DFT (PBEsol) run on In4NP2As [P3m1, #156] finished: volume = 23.4 Å³ per atom
DFT (r2SCAN) run on SnCdPbS3 [P3m1, #156], +0.75% biaxial strain in the (0001) plane finished: volume = 23.9 Å³ per atom
MACE-MPA-0 (machine-learned potential) run on pyrite-type MgO2 finished: volume = 9.9 Å³ per atom
r²SCAN+D4 run on Ga8NP7 [P-4m2, #115] finished: volume = 18.7 Å³ per atom
DFT (PBEsol) run on In4BSb5 [Imm2, #44], +0.5% biaxial strain in the (001) plane finished: volume = 30.7 Å³ per atom
PBEsol+U run on Cu2Cd2SiGe [P-6m2, #187] finished: volume = 16.9 Å³ per atom
DFT (LDA) run on HfSnO3 [R3m, #160] finished: volume = 13.6 Å³ per atom
PET-OMAD-S (machine-learned potential) run on CdZnSe2 [P63mc] finished: volume = 25.2 Å³ per atom